{"compound": "W₂Pd₄CdAu", "space_group": "R3̄m", "system": "superlattice, 1/1 stacking", "method": "OFR2", "density of states within about 0.4 eV of the Fermi level [states/eV per atom]": 0.745}
{"compound": "Ga₂RuIr", "space_group": "Fm3̄m", "method": "optB86b-vdW", "density of states within about 0.4 eV of the Fermi level [states/eV per atom]": 0.401}
{"compound": "TaNb₂Si₂", "space_group": "P4/mbm", "method": "TM", "density of states within about 0.4 eV of the Fermi level [states/eV per atom]": 0.548}
{"compound": "SrPtSnSiGe", "space_group": "P4mm", "system": "superlattice, 2/2 stacking", "method": "HSE06", "density of states within about 0.4 eV of the Fermi level [states/eV per atom]": 0.235}
{"compound": "HfPtNi₄", "space_group": "F4̄3m", "method": "r²SCAN", "density of states within about 0.4 eV of the Fermi level [states/eV per atom]": 0.948}
{"compound": "Hf4InGa", "space_group": "C2/m", "method": "PBEsol", "density of states within about 0.4 eV of the Fermi level [states/eV per atom]": 0.531}
{"compound": "Zr₂Ir₃Ni₃", "space_group": "Pmmm", "method": "PBEsol", "density of states within about 0.4 eV of the Fermi level [states/eV per atom]": 0.801}
{"compound": "Fe₂CoNi₄W", "space_group": "P4/mmm", "system": "superlattice, 2/2 stacking", "method": "GAM", "density of states within about 0.4 eV of the Fermi level [states/eV per atom]": 0.983, "spin polarisation near the Fermi level [%]": -43.87, "largest spin moment on one atom [μB]": 2.993}
{"compound": "LaZr₂Si", "space_group": "Cmcm", "method": "HISS", "density of states within about 0.4 eV of the Fermi level [states/eV per atom]": 0.847}
{"compound": "LaCo", "space_group": "P6₃/mmc", "method": "PBEsol", "remark": "doubtful", "density of states within about 0.4 eV of the Fermi level [states/eV per atom]": 0.822}
{"compound": "Ba₈PbGeP₂", "space_group": "P4/mmm", "system": "superlattice, 2/2 stacking", "method": "PBEsol", "density of states within about 0.4 eV of the Fermi level [states/eV per atom]": 0.649}
{"compound": "Rh₂CoAl₃", "space_group": "Cmmm", "method": "PBEsol", "density of states within about 0.4 eV of the Fermi level [states/eV per atom]": 0.401}
{"compound": "TiAg", "space_group": "Pmma", "method": "PBEsol", "density of states within about 0.4 eV of the Fermi level [states/eV per atom]": 1.171, "spin polarisation near the Fermi level [%]": -0.72, "largest spin moment on one atom [μB]": 0.311}
{"compound": "YLuGe₂", "space_group": "Pmma", "system": "superlattice, 1/1 stacking", "method": "r2SCAN+SOC", "density of states within about 0.4 eV of the Fermi level [states/eV per atom]": 0.436}
{"compound": "Sc2AsSb", "space_group": "R-3m", "method": "vdW-DF3-opt2", "density of states within about 0.4 eV of the Fermi level [states/eV per atom]": 0.216}
{"compound": "ordered Ta₀.₅Nb₀.₅S₂", "space_group": "P3̄m1", "system": "superlattice, 2/2 stacking", "method": "HISS", "density of states within about 0.4 eV of the Fermi level [states/eV per atom]": 0.564}